Computed values

Formula; Symmetry; Case; Theory; Specific surface energy [J/m²]
CuSe (copper monoselenide); F-43m; (111) slab; r2SCAN; 0.40